Calculated properties

Q: What does MACE-MPA-0 (machine-learned potential) give for Cu2Ni5Ti in No. 139?
A: The single-crystal elastic constant C44 is 108.6 GPa, the isotropic Poisson ratio (VRH) is 0.301, the longitudinal wave speed c_L in a polycrystal is 5.637 km s⁻¹, the aggregate shear-wave velocity V_S is 3.009 km s⁻¹ and the Debye temperature Θ_D from the average sound velocity is 440.9 K.

Q: What does PBEsol+DMFT give for the neutral Vac_O defect (site 1 of 3) in BeO6V2 in No. 5 (36-atom host supercell)?
A: The largest lasting magnetic moment of any d shell in the paramagnetic regime is 1.915 Bohr magnetons and the highest instantaneous on-site magnetic moment of the d electrons is 2.252 Bohr magnetons.